compound, space group, system, functional, result
PdTeSe, P3m1, -, PET-OMAD-S (machine-learned potential), average volume per atom 21.3 A^3/atom
Li6F5Cl, P2/m, "sulfur at the fluorine position (site 2 of 3), substitution level 1/10", GGA-PBE, energy of substitution 5.55 eV